r2SCAN+rVV10 predicts that the reaction O-SiPh(OMe)2* + H2O → O-SiPh(OH)(OMe)* + MeOH (co-reactant's ligand exchange; following O-H* + SiPh(OMe)3 → O-SiPh(OMe)2* + MeOH; the grafted Si is bonded to one O of the surface) on amorphous SiO2 surface with an OH density of 4.1 nm⁻² (1.45 nm² cell) (remark: one patch of a glass that a learned potential made) has a net charge of the reacting Si atom from Bader analysis of the transition state of 3.25 e.
r2SCAN+rVV10 predicts that Ga(NMe2)3 adsorbed on bare Cu(111) (coverage 0.67 per nm², intact) (remark: this method missed its lab check; counts from the monomer, though the vapour can be largely dimers) has an adsorption energy, defined as E(adsorbate/surface) − E(surface) − E(free adsorbate) of -2.27 eV.
HSE06 on r2SCAN geometries gives an O atom (bonded to 3 In and 1 Ga; 3.23 Å from the defect) at an O vacancy (charge 0; the missing O was bonded to 2 Ga and 1 Zn; nearest metals Zn at 1.5 Å, Ga at 1.5 Å, Ga at 2.6 Å, In at 3.3 Å and In at 3.8 Å) in amorphous InGaZnO4 of low density (5.24 g/cm³) (remark: such values missed their lab check; a learned potential made the glass; includes a lasting rearrangement of the glass) a NQCC C_Q for ¹⁷O of 2.07 MHz.
r2SCAN gives substitutional N at the O site in a-InGaZnO with In:Ga:Zn = 4:1:1 (at an O site originally bonded to Ga at 2.00 Å, Zn at 2.07 Å, In at 2.27 Å, In at 2.30 Å) (remark: a learned potential made the glass; not checked against measurements, and a related check on crystals missed; a single hole may be bound too weakly; one site in one model; includes a lasting rearrangement of the glass) an Ec − ε(0/+1) of -0.09 eV, an Ec − ε(-1/0) of 0.22 eV, an ε(0/+1) − Ev of 1.42 eV and an ε(-1/0) − Ev of 1.12 eV.
RPBE//rev-vdW-DF2 predicts that the reaction HCOOH* + Cl* → HCOO* + HCl* on the Ru(0001) surface has a transition-state energy relative to the separately adsorbed reactants of 1.08 eV.
r2SCAN+rVV10 gives the reaction RuCp2 → C10H9Ru* + H* (by C-H scission, with the H going to the surface's N; RuCp2 = bis(cyclopentadienyl)ruthenium) at a full inhibitor layer of 3-hexyne (bound by hexyne → C6H9* + ½ H2; 2.8 per nm²), less one molecule per cell, on bare TiN(100) surface (1.78 nm² cell) (remark: not checked against measurements) an apparent barrier (transition state vs. separated reactants) of 0.47 eV, an activation barrier relative to the adsorbed state of 1.40 eV, a ΔE‡ shift of the TS level by the inhibitor (inhibited − uninhibited, best site on each) of 0.23 eV and an energy change of reaction from isolated reactants to adsorbed products of 0.31 eV.
transition-state theory with Eckart tunneling on ωB97M-V//ωB97X-D3(BJ) gives the gas-phase reaction Ru(EtCp)(dmpd) + Si(NH2)4 → Ru(NHSi(NH2)3)(EtCp) + Hdmpd (second reactant: a molecular model of an amino group; surface modeled: silicon nitride; Hdmpd: 2,4-dimethyl-1,3-pentadiene, dmpd: 2,4-dimethylpentadienyl) (remark: not checked against measurements) a base-10 logarithm of the limiting high-pressure rate constant k∞ in cm³ molecule⁻¹ s⁻¹ at 100 °C of -31.3, a base-10 logarithm of the limiting high-pressure rate constant k∞ in cm³ molecule⁻¹ s⁻¹ at 200 °C of -28.0, a base-10 logarithm of the limiting high-pressure rate constant k∞ in cm³ molecule⁻¹ s⁻¹ at 300 °C of -25.9 and a base-10 logarithm of the limiting high-pressure rate constant k∞ in cm³ molecule⁻¹ s⁻¹ at 400 °C of -24.4.
r2SCAN+rVV10 predicts that the etch step (*Si)2(*SiF)SiF + HF(g) → (*Si)2SiF2 + *SiHF (HF breaking the Si-Si dimer bond; biaxially strained by -2%) on F/Si(100)-(2×1) with F-Si-Si-F dimers (1.14 nm² cell) (remark: its k-points omit Γ, so the gap may be too wide) has an E_HOMO − E_vac of the slab before reaction of -6.60 eV and a LUMO level of the slab before the etch step (E_vac = 0) of -5.20 eV.
r2SCAN predicts that the point defect Mg_Al in alpha-aluminium oxide (charge -1) (remark: such values missed their lab check, which had only other elements) has an initial-state Al 2p core-level binding energy shift relative to the pristine crystal for an atom 2.7 Å from the defect center of -0.57 eV, a ΔEB(Al 2p) relative to the perfect crystal (initial state, mean of 3 atoms 2.8 Å from the defect centre) of -0.48 eV and a ΔEB(Al 2p) relative to the perfect crystal (initial state, mean of 3 atoms 3.2 Å from the defect centre) of -0.45 eV.
r2SCAN+rVV10 predicts that polar orthorhombic (Pca21) Hf0.5Zr0.5O2 with Ga on 6.25% of the cation sites and compensating vacancies on 1.56% of the O sites ((001) film at 0% biaxial strain, one quasi-random Hf15Zr15Ga2O63 cell, uniform polarization reversal with oxygen crossing the cation planes, through Pbcm) (remark: not checked against measurements) has a barrier height for polarization switching of 143.7 meV per formula unit, a relative energy of the reversed state (initial state = 0, dopants not redistributed) of 7.7 meV per formula unit and a c-axis spontaneous polarization, half the polarization change on switching of 71.1 μC/cm2.
HSE06 on r2SCAN+rVV10 geometries gives Na_Ba at the 180° domain wall parallel to (100) in the tetragonal phase of BaTiO3 (with a and b clamped to SrTiO3, charge -1, defect at (0, 0, 0) of the non-polar parent's cell, one defect per 65 Å² of wall, wall moving held flat) (remark: not checked against measurements; may not be converged with the cell's length) an activation energy for motion of an equal area of pristine domain wall of 0.413 eV.
LC-ωPBE-D3(BJ)/SMD//B3LYP-D4 with no outer waters and a literature proton hydration energy predicts that the reaction [MoCl(OH)3(H2O)2](aq) ⇌ [MoCl(OH)4(H2O)]⁻(aq) + H⁺(aq) (remark: the same calculation in ωB97M-V/SMD missed its lab check; the method's mean absolute error on like measurements is 4.1 log units) has a −log Ka at 25 °C of 8.0.
PBE0-D3(BJ)//ωB97X-D3(BJ) predicts that dissociative electron capture by ScO(OH) in the gas phase giving ScO + OH⁻ (remark: not checked against measurements) has a thermodynamic threshold (T = 0 K) of 3.01 eV.
r2SCAN+rVV10 gives the reaction O(surface) + 2 HCl(g) → 2 Cl(surface) + H2O(g) on initially bare NiO(100) after substitution of 0.7 O per nm², each by 2 Cl (1.38 nm² cell) (remark: not checked against measurements) a mean ΔE_rxn from zero up to this coverage of -1.30 eV.
r2SCAN predicts that Si on C's site in 4H-SiC [P63mc] (on the quasi-cubic site of C, net spin 1 μB at charge +1 and 0 μB at charge 0) has a ΔQ (+1/0) of 0.56 amu^½ Å and a maximum atomic displacement between charge states +1 and 0 of 0.04 Å.
rev-vdW-DF2//r2SCAN+rVV10 predicts that a single F atom on clean rutile-phase TiO2(110) (coverage 0.87 per nm²) (remark: not checked against measurements; a self-trapped state could be lower; the gap nearly closes, so it's sensitive to the cell and method; depends on the slab's thickness) has an adsorption energy, defined as E(adsorbate/surface) − E(surface) − E(free adsorbate) of -2.90 eV and an E_ads (vs. ½ F2) of -1.72 eV.
transition-state theory on HSE06-D3(BJ)//r2SCAN+rVV10 predicts that the reaction MoF6 → MoF5* + F* on wurtzite-type CoO(0001) surface with a bridging OH coverage of 5.7 nm⁻² (model of the native oxide of Co) (1.40 nm² cell, gas at 10 Pa) (remark: r2SCAN+rVV10 missed its lab check on sticking probabilities; a higher saddle may lie on the way; a lower path may exist; includes a rearrangement of the surface; other bonds change too; the saddle may be that of another motion) has an Arrhenius parameter Ea for the rate constant from the adsorbed state at 250 °C of 0.39 eV and a log k (base 10, k in s⁻¹) for the surface reaction from the adsorbed state at 250 °C of 9.3.
optB88-vdW//rev-vdW-DF2 gives CO(ads) on the mixed Ni–Si termination of NiSi(010) (unit cell edges b < a < c) (remark: the same calculation in rev-vdW-DF2 missed its lab check) an energy of adsorption (negative = exothermic) of -1.20 eV and a formation energy relative to CH4(g), H2O(g) and H2(g) of 1.43 eV.
PBEsol gives a single Ag adatom on monolayer WS2 (unreacted with the surface) (remark: the same calculation in r2SCAN+rVV10 missed its lab check) an E_bind vs. free atom (> 0 if bound) of 0.67 eV.
r2SCAN-D4//PBE0-D3(BJ) gives the gas-phase reaction RhCp(CO)(PF3) → RhCp(CO) + PF3 (remark: not checked against measurements; the program warned about an electronic state; a ground state's spin is unsure) a BDE at 298 K of 247.0 kJ/mol.
PBEsol ΔSCF on r2SCAN+rVV10 geometries gives a surface O atom (bonded to 2 Hf; 0.2 Å below the surface's top heavy atom; one of 4 alike) of monoclinic HfO2(001) after fluorination, with 7.6 F atoms/nm² in bridge sites (remark: its lab check passed, but had no case like this; one of several forms of this termination; the surface is metastable, as it has a lower form) an O 1s ionization potential (IP, relative to vacuum, aligned to one experimental line) of 535.79 eV and a ΔBE(O 1s) vs. the substrate peak of -0.72 eV.
HSE06 (relaxed in HSE06) predicts that chlorine interstitial defect in amorphous In-Ga-Zn oxide of metal composition In:Ga:Zn = 3:2:1 (at a site where it rests at charge -1 as a chloride ion, with Cl bonded to In at 2.59 Å, In at 2.86 Å, Fermi level at the conduction band minimum, against ½Cl2) (remark: a learned potential made the glass; not checked against measurements; one site in one model; includes a lasting rearrangement of the glass) has a formation energy at charge -1 of -0.12 eV.
r2SCAN+rVV10 predicts that the reaction CHO2* + H2O → HCOOH + OH* at a full inhibitor layer of HCOOH (bound by HCOOH + NH2* → CHO2* + NH3; 4.3 per nm²) on amorphous Si3N4 with 4.3 NH2 and 4.3 NH per nm² (1.16 nm² cell) (remark: one patch of a glass that a learned potential made; the slab has a lower form) has a H–O separation at the saddle point for the bond that forms of 1.28 Å, an O–Si separation at the saddle point for the bond that forms of 1.84 Å, a dTS(O–H) of the bond cleaved in the reaction of 1.13 Å, a dTS(O–Si) of the bond cleaved in the reaction of 1.86 Å, a TS imaginary frequency (lower bound) of 174 cm^-1 and a ZPE(TS) − ZPE(separated reactants) of 0.06 eV.
PBE0-D3(BJ)//ωB97X-D3(BJ) predicts that the gas-phase dissociation NHBr → NBr + H (remark: not checked against measurements) has a ΔE_diss(0 K) of 3.34 eV.
PBE0-D3(BJ)//ωB97X-D3(BJ) predicts that the gas-phase dissociative electron attachment e⁻ + Hf(NMe2)(OH)3 → Hf(NMe2)(OH)2⁻ + OH (remark: not checked against measurements) has a thermodynamic threshold (T = 0 K) of 5.13 eV.
harmonic transition-state theory on r2SCAN+rVV10//rev-vdW-DF2 gives the reaction PF3* → PF2* + F* on Si-terminated Mo3Si(110) (remark: the same calculation in rev-vdW-DF2 missed its lab check on barriers) a base-10 logarithm of the forward reaction rate constant in s⁻¹ at 200 °C of 2.5, a base-10 logarithm of the forward reaction rate constant in s⁻¹ at 300 °C of 4.3, a base-10 logarithm of the forward reaction rate constant in s⁻¹ at 400 °C of 5.5, a log10 of the reverse rate coefficient in s⁻¹ per surface site at 300 °C, for unit coverages of the reacting species of 4.0 and a log10 of the reactive sticking probability at 300 °C of 0.0.
PBEsol on rescaled r2SCAN geometries gives H trapped at a vacancy of C in orthorhombic molybdenum hemicarbide [Pbcn] (remark: not checked against measurements) a log10 of the vacancy concentration per host atom required to trap 50% of the H at 100 °C of -8.5, a log10 of the vacancy concentration per host atom required to trap 50% of the H at 400 °C of -4.8 and a log10 of the vacancy concentration per host atom required to trap 50% of the H at 800 °C of -3.1.
RPBE-D3//r2SCAN+rVV10 predicts that AlMe3 adsorbed on hydroxylated rutile SnO2(110), with 4.7 terminal OH and 4.7 bridging OH per nm² (coverage 0.78 per nm², reacted: split into AlCH3 (on O) and C2H6 (unbound), 2 Al-C bonds opened and 1 C-C bond formed) (remark: not checked against measurements; electrons probably enter the slab's conduction band, so it's sensitive to the cell and method; depends on the slab's thickness; counts from the monomer, though the vapour can be largely dimers; other products may be lower) has an energy of reactive adsorption from the gas phase, negative for exothermic adsorption of -2.40 eV.
rev-vdW-DF2 predicts that the reaction MoO2Cl2* + Al* → MoO2Cl* + AlCl* on the Mo(110) surface (remark: the barrier may be too low, as DFT didn't follow the whole path) has a stretched Mo-Cl bond length in the TS geometry (bond breaking) of 3.08 Å, a Cl-Al separation at the saddle point for the nascent bond of 3.02 Å, an absolute value of the transition-state imaginary frequency, frozen slab of 51 cm^-1, a net charge on the adsorbate at the saddle point (Bader partitioning) of -1.92 e and a ΔZPE‡ (forward) of -0.01 eV.
LAK on r2SCAN geometries predicts that a Zn atom (neighbours O at 1.98, 2.02, 2.08 and 2.24 Å; nearest metal Zn at 2.96 Å; 1.9 Å from the defect) at an O vacancy (charge +1; the missing O was bonded to 3 Zn; nearest metals Zn at 1.9 Å, Zn at 1.9 Å, Zn at 2.5 Å, Zn at 3.0 Å and Zn at 3.0 Å) in amorphous In-Ga-Zn-O (In:Ga:Zn = 1:1:4) (remark: a learned potential made the glass; it may ionize in a larger cell; this form is never the stable one in HSE06) has an atomic s spin population ρs in the PAW sphere of 0.036 electrons, a p-projected spin density integrated over the atomic PAW sphere of 0.030 electrons and a spin-up minus spin-down d occupation in the atom's PAW sphere of 0.007 electrons.
r2SCAN+rVV10 predicts that an O atom (bonded to C and Ge; one of 4 alike) of gaseous tetraethoxygermane (Ge(OEt)4) (isolated molecule) has an oxygen–carbon bond length of 1.43 Å and an oxygen–germanium bond length of 1.76 Å.
LDA on PBEsol geometries predicts that randomly placed Al vacancies in cubic Mo-Al compound Mo3Al [Pm-3n] (12.0 per 100 lattice sites, or 48% of the Al sites) has a g(EF), electronic density of states per atom at the Fermi level of 0.84 states/(eV atom).